DFT-HSE06 run on intermetallic Ti₂AuAl (space group #139), on the lattice of Hf2AuAl finished: density of states within about 0.2 eV of the Fermi level = 0.476 states/eV per atom, spin polarisation near the Fermi level = 15.13 %, largest spin moment on one atom = 0.833 μB